DFT results

Task: estimate the DFT-HSE06 result for N on the O site (N_O) in monoclinic HfO2 (O site in a shell of 3 Hf, mean radius 2.08 Å, charge states +3 and +2 with net moments of 0 μB and 1 μB respectively, the +3 state being metastable) (remark: one charge is never the lowest (negative U); a lower electronic state was found; such energies were too low in their lab check).
Answer: vertical emission energy if radiative (electron capture at charge +3) 3.78 eV